Within rev-vdW-DF2, Mo(N(CH₃)₂)4 adsorbed on Mo(110) pre-covered by 14.3 Zn atoms nm⁻² (1.75 nm² cell) (remark: this method missed its lab check on clean surfaces) is found to have a binding energy to the surface (negative if bound) of -0.98 eV. ClF₃ adsorbed on aminated monoclinic HfO₂(001), with 3.8 bridging NH₂ and 3.8 bridging OH per nm² (coverage 0.95 per nm², intact) was studied in RPBE-D3//r2SCAN+rVV10 (remark: not checked against measurements; the surface is metastable, as it has a lower form; at best metastable, as a reacted form is lower in r2SCAN+rVV10), where its ΔE_ads (negative means binding) equals -0.58 eV. Si₂H₆ on Si-precovered Ru(101̄5) (5.9 Si/nm²) (1.35 nm² cell) was studied in rev-vdW-DF2 (remark: this method missed its lab check on clean surfaces; an adsorbate has partly split; an adsorbed state may be short-lived; it may split as it lands), where its binding energy to the surface (negative if bound) equals -3.37 eV. Within optB88-vdW//rev-vdW-DF2, RhCl₃(ads) on (Al,Rh)-terminated RhAl(110) with CH₃CH(CH₂)CH₃(ads) already present at 3.0 nm⁻² (1.01 nm² cell) (remark: the same calculation in rev-vdW-DF2 missed its lab check on clean surfaces; the layer rearranges into a higher form than its reference, and a lower one may exist; an adsorbed state may be short-lived; it may split as it lands) is found to have a binding energy to the surface (negative if bound) of -4.69 eV and a weakening of adsorption relative to the clean surface (positive if weaker) of -0.09 eV. Within r2SCAN+rVV10//rev-vdW-DF2, adsorbed I on Cl-precovered (5.7 nm⁻²) Ni-terminated δ-Ni₂Si(100) (cell axes ordered b < a < c) (1.05 nm² cell) (remark: the same calculation in rev-vdW-DF2 missed its lab check on clean surfaces) is found to have a binding energy to the surface (negative if bound) of -2.86 eV and a weakening of adsorption relative to the clean surface (positive if weaker) of 0.37 eV. Ni(acac)2 adsorbed on Ni/Si-terminated NiSi(111) precovered with 3.9 I per nm² (1.54 nm² cell, acac: acetylacetonate) was studied in rev-vdW-DF2 (remark: this method missed its lab check on clean surfaces), where its binding energy to the surface (negative if bound) equals -2.07 eV. CH₃CH(CH₃)OH on Rh(111) in the presence of preadsorbed Cp (1.9 × 10¹⁴ cm⁻²) (1.57 nm² cell) was studied in RPBE//rev-vdW-DF2 (remark: the same calculation in rev-vdW-DF2 missed its lab check on clean surfaces), where its binding energy to the surface (negative if bound) equals 0.28 eV. Within RPBE//rev-vdW-DF2, AlClI₂* on Al/Cu-terminated η2-CuAl(001), Miller indices in the b < c < a setting (remark: the same calculation in rev-vdW-DF2 missed its lab check) is found to have a binding energy to the surface (negative if bound) of -1.45 eV and a ΔE_form (ref. Al(s), HCl(g), HI(g), H₂(g)) of -4.19 eV.